Computed values

## orthorhombic Y6Zn5Sn intermetallic in #65
r2SCAN results
optical reflectivity R at 450 nm: 53 %
optical reflectivity R at 550 nm: 53 %
optical reflectivity R at 633 nm: 54 %
optical reflectivity R at 650 nm: 54 %

## cubic Mn2CoAl intermetallic in #216
r2SCAN results
optical reflectivity R at 450 nm: 48 %
optical reflectivity R at 550 nm: 53 %
optical reflectivity R at 633 nm: 54 %
optical reflectivity R at 650 nm: 55 %

## monoclinic NiInGa4 intermetallic in #11
r2SCAN results
optical reflectivity R at 450 nm: 71 %
optical reflectivity R at 550 nm: 73 %
optical reflectivity R at 633 nm: 75 %
optical reflectivity R at 650 nm: 76 %

## Er2Al in Pnma
r2SCAN results
optical reflectivity R at 450 nm: 48 %
optical reflectivity R at 550 nm: 53 %
optical reflectivity R at 633 nm: 52 %
optical reflectivity R at 650 nm: 53 %

## Ag6Zn6In in P6/mmm
r2SCAN results
optical reflectivity R at 450 nm: 76 %
optical reflectivity R at 550 nm: 77 %
optical reflectivity R at 633 nm: 80 %
optical reflectivity R at 650 nm: 80 %

## orthorhombic BaIr2In3 intermetallic in #63
r2SCAN results
optical reflectivity R at 450 nm: 37 %
optical reflectivity R at 550 nm: 47 %
optical reflectivity R at 633 nm: 48 %
optical reflectivity R at 650 nm: 48 %

## tetragonal YMg4Pd5 intermetallic in #123
r2SCAN results
optical reflectivity R at 450 nm: 53 %
optical reflectivity R at 550 nm: 64 %
optical reflectivity R at 633 nm: 67 %
optical reflectivity R at 650 nm: 69 %

## MoPt2Ge2Si in Pmc21
r2SCAN results
optical reflectivity R at 450 nm: 47 %
optical reflectivity R at 550 nm: 47 %
optical reflectivity R at 633 nm: 48 %
optical reflectivity R at 650 nm: 48 %

## cubic YPt2 intermetallic in #227
r2SCAN results
optical reflectivity R at 450 nm: 62 %
optical reflectivity R at 550 nm: 64 %
optical reflectivity R at 633 nm: 59 %
optical reflectivity R at 650 nm: 57 %

## Pt2ScO6 in P-31m
r2SCAN results
optical reflectivity R at 450 nm: 25 %
optical reflectivity R at 550 nm: 22 %
optical reflectivity R at 633 nm: 18 %
optical reflectivity R at 650 nm: 18 %

## tetragonal V5GaAl2 intermetallic in #139
r2SCAN results
optical reflectivity R at 450 nm: 55 %
optical reflectivity R at 550 nm: 53 %
optical reflectivity R at 633 nm: 55 %
optical reflectivity R at 650 nm: 55 %

## orthorhombic Ba3Ga2Al3 intermetallic in #63
r2SCAN results
optical reflectivity R at 450 nm: 50 %
optical reflectivity R at 550 nm: 48 %
optical reflectivity R at 633 nm: 46 %
optical reflectivity R at 650 nm: 45 %

## tetragonal Al2 Co2 Fe2 Ir1 Ni1 in #115
r2SCAN results
optical reflectivity R at 450 nm: 59 %
optical reflectivity R at 550 nm: 55 %
optical reflectivity R at 633 nm: 53 %
optical reflectivity R at 650 nm: 52 %

## orthorhombic Rh5Be6Zn intermetallic in #71
r2SCAN results
optical reflectivity R at 450 nm: 52 %
optical reflectivity R at 550 nm: 51 %
optical reflectivity R at 633 nm: 51 %
optical reflectivity R at 650 nm: 51 %

## monoclinic calcium indium germanide (CaInGe) in #12
r2SCAN results
optical reflectivity R at 450 nm: 58 %
optical reflectivity R at 550 nm: 57 %
optical reflectivity R at 633 nm: 59 %
optical reflectivity R at 650 nm: 58 %

## cubic TbPt4In intermetallic in #216
r2SCAN results
optical reflectivity R at 450 nm: 55 %
optical reflectivity R at 550 nm: 60 %
optical reflectivity R at 633 nm: 55 %
optical reflectivity R at 650 nm: 54 %

## tetragonal Ba2CuAl7 intermetallic in #115
r2SCAN results
optical reflectivity R at 450 nm: 59 %
optical reflectivity R at 550 nm: 58 %
optical reflectivity R at 633 nm: 58 %
optical reflectivity R at 650 nm: 58 %

## monoclinic iridium disulphide (IrS2) in #12
r2SCAN results
optical reflectivity R at 450 nm: 43 %
optical reflectivity R at 550 nm: 42 %
optical reflectivity R at 633 nm: 38 %
optical reflectivity R at 650 nm: 37 %

## trigonal strontium iron titanium oxide (Sr3Fe2TiO9) in #164
r2SCAN+U results
optical reflectivity R at 450 nm: 24 %
optical reflectivity R at 550 nm: 16 %
optical reflectivity R at 633 nm: 15 %
optical reflectivity R at 650 nm: 16 %

## monoclinic magnesium zinc arsenide (Mg3Zn2As4) in #12
r2SCAN results
optical reflectivity R at 450 nm: 41 %
optical reflectivity R at 550 nm: 37 %
optical reflectivity R at 633 nm: 34 %
optical reflectivity R at 650 nm: 34 %

## rhombohedral magnesium rhodium arsenide (Mg2Rh3As) in #166
r2SCAN results
optical reflectivity R at 450 nm: 57 %
optical reflectivity R at 550 nm: 64 %
optical reflectivity R at 633 nm: 62 %
optical reflectivity R at 650 nm: 62 %

## SrPt3Al5 in Cmcm
r2SCAN results
optical reflectivity R at 450 nm: 40 %
optical reflectivity R at 550 nm: 59 %
optical reflectivity R at 633 nm: 70 %
optical reflectivity R at 650 nm: 70 %

## tetragonal yttrium hafnium phosphide (Y4HfP5) in #139
r2SCAN results
optical reflectivity R at 450 nm: 35 %
optical reflectivity R at 550 nm: 37 %
optical reflectivity R at 633 nm: 37 %
optical reflectivity R at 650 nm: 36 %

## hexagonal ZrRhIn intermetallic in #189
r2SCAN results
optical reflectivity R at 450 nm: 53 %
optical reflectivity R at 550 nm: 54 %
optical reflectivity R at 633 nm: 53 %
optical reflectivity R at 650 nm: 53 %